| Compound | Symmetry | System | Method | Surface energy σ [J/m^2] |
|---|---|---|---|---|
| Ni3Be | Pm-3m | (111) surface, no spin | GGA-PBE | 1.9 |